Σ9 (221)[1-10] symmetric tilt grain boundary in CsCl-type NiAl, loaded normal to the GB at 0 K, lateral dimensions fixed, 56-site bicrystal, minimum width 4.0 Å, GB spacing 14 Å, 450 eV cutoff, strain relative to the clean bicrystal length, tension positive by r²SCAN (remark: a lower structure of the boundary may exist) -> axial stress at an applied strain of 0% 0.0 GPa, axial stress at an applied strain of 3% 6.9 GPa, axial stress at an applied strain of 6% 12.3 GPa, axial stress at an applied strain of 9% 16.6 GPa, axial stress at an applied strain of 12% 19.6 GPa, axial stress at an applied strain of 15% 21.3 GPa
methyl-functionalized amorphous SiO₂ (model of SiOCH) with 2.8 Si-CH₃/nm² and 1.4 OH/nm², reaction O-H* + Ru(chd)(CO)3 → O-Ru(CO)3(chd·H)* (Ru(chd)(CO)3 = tricarbonyl(1,3-cyclohexadiene)ruthenium), 1.45 nm² surface unit cell, gas-phase pressure of 10 Pa by transition-state theory on r2SCAN+rVV10 (remark: this method missed its lab check on sticking probabilities; one patch of a glass that a learned potential made; the product can fall back, so it assumes a further step that takes 1 s; the slab may have a lower form) -> log10 of net reaction events per site per second at 150 °C, disregarding competing reactions -11.4, log10 of net reaction events per site per second at 250 °C, disregarding competing reactions -12.2, log10 of net reaction events per site per second at 350 °C, disregarding competing reactions -12.7, log10 of net reaction events per site per second at 450 °C, disregarding competing reactions -13.1